compound	space group	case	method	remark	result
RhTeBr	-	Va_Rh[0] defect in a sheet, 36-atom cell	HSE06 hybrid DFT	doubtful	work function 5.85 eV
BeZn3Se4	No. 160	Cl_Se defect (site 4 of 4), 1 in 16	HSE06 hybrid DFT	-	theoretical widest gap near the Fermi level 2.314 eV; theoretical gap between filled and empty levels 0.000 eV
kermesite (Sb2OS2)	-	freestanding sheet, 1 layer	HSE06+D3(BJ)	-	electron affinity 3.10 eV
WRh3	P63/mmc	In substituting for Rh, 1 in 18	GGA-PBEsol	doubtful: the average over energy may be far from the value at the Fermi level itself, and can even change the other way	density of states within about 0.4 eV of the Fermi level 0.699 states/eV per atom
LaTi2Ga4	No. 139	(100) slab, 10.3 Å film	HSE06 hybrid DFT	-	work function 4.33 eV
K8BC7	No. 3	far pair	MS0	-	theoretical gap between filled and empty levels 1.250 eV
Mg3Pb5S8	Amm2	Be substituting for Mg (site 1 of 2), 1 in 6	GGA-PBEsol	doubtful: it relaxed to a cell whose proportions differ from the given one's by over 8%	substitution energy 1.81 eV
BiSbSe4	No. 2	-	MS-PBEl	doubtful: it includes the strain energy of another functional's geometry	energy of formation -0.18 eV per atom
Pb4SSe2Te	R3m	-	HSE06 hybrid DFT	-	energy of formation -0.55 eV per atom
Sn2PtS4Se2	-	freestanding sheet	HSE06 hybrid DFT	-	lattice constant a 3.667 Å; lattice constant b 18.95 Å; height between the outermost atoms 3.061 Å
NaCuMnSe2	No. 8	Zn_Cu defect, 1 in 6	HSE06 hybrid DFT	doubtful	net spin moment of the cell 0.000 μB; largest spin moment on one atom 4.372 μB
ZrNbGa	P4/nmm	-	OFR2	-	density of states within about 0.2 eV of the Fermi level 0.854 states/eV per atom
tetragonal zircon BiVO4	No. 141	Br_O defect, 1 in 24	HSE06 hybrid DFT	-	substitution energy 2.87 eV
Sc3RhPd2Ga3	No. 189	(10-10) slab, 19.0 Å film	BEEF-vdW	-	theoretical band gap 0.00 eV
Zr3PdPtNiAl3	P-6	-	GGA-PBEsol	-	volume 16.8 Å³ per atom
In3AlAs4	P3m1	-	HSE06 hybrid DFT	-	lattice constant a 4.233 Å; lattice constant c 13.93 Å; density 5.154 g/cm³; mean distance to the nearest neighbour 2.570 Å; shortest distance between two atoms 2.466 Å